| crystal | symmetry | theory | mean atomic volume [Å3/atom] |
|---|---|---|---|
| AlGa3Sb3As | Amm2, orthorhombic | DFT-LDA | 26.8 |
| CoCuIn2 | P-6m2 | DFT (PBEsol) | 16.3 |